Simulation summary

ωB97X-D3(BJ) gives the gas-phase abstraction Mo((CH3)3CN)2Cl2 + OH → Mo(CH3C(CH2)(CH3)N)((CH3)3CN)Cl2 + H2O (remark: a species has a lower, rearranged form) a Hirshfeld charge on the Mo in the first product of 0.70 e.